Q: What does r2SCAN with HSE06 band edges give for cobalt in an interstitial position (Co_i) in PZT 50/50 (space group R3m) (remark: further charges may be stable)?
A: The transition level (+4/+3) above E_v is 0.55 eV, the transition level (+4/+3) below E_c is 3.34 eV, the triple donor level (+3/+2) above E_v is 1.39 eV, the triple donor level (+3/+2) below E_c is 2.49 eV, the double donor level (+2/+1) above E_v is 2.39 eV and the double donor level (+2/+1) below E_c is 1.49 eV.